Computed values

| crystal | symmetry | method | remark | formation energy per atom [eV per atom] |
|---|---|---|---|---|
| V2Fe3Si | P63/mmc | PBEsol | - | -0.4 |
| Nb5WMo4 | P4/mmm | BEEF-vdW | doubtful: it includes the strain energy of another functional's geometry | -0.1 |
| BaPdAg2In4 | R-3m | PET-MAD-S 1.6 (machine-learned potential) | - | -0.4 |
| tetragonal La$_2$Cu$_2$Ga | #127 | r2SCAN+D4 | - | -0.3 |
| orthorhombic Cu$_2$CdSiTe$_4$ | #39 | PET-MAD-S 1.6 (machine-learned potential) | - | -0.2 |
| rhombohedral Ti$_4$TaNb$_3$Ru$_8$ | #166 | MACE-MPA-0 (machine-learned potential) | - | -0.5 |
| rhombohedral In$_4$GaTe$_3$Se$_2$ | #160 | HSE06 | doubtful: it includes the strain energy of another functional's geometry | -0.4 |
| RbIn4I5 | I4/m | r2SCAN+SOC | - | -0.8 |
| orthorhombic Ba$_2$Pt$_5$Au$_5$ | #47 | r2SCAN+SOC | - | -0.5 |
| monoclinic Sr$_2$TaN$_3$ | #15 | SCAN | doubtful: it includes the strain energy of another functional's geometry | -1.4 |
| rhombohedral Ni$_3$AuSn$_6$ | #166 | r2SCAN+rVV10 | - | -0.2 |
| cubic Al$_2$Ge$_2$O$_7$ | #227 | HSE06 | - | -2.0 |